Computed values

orthorhombic Ba3Pd2S in Cmmm by DFT (r2SCAN) => volume 32.3 Å³ per atom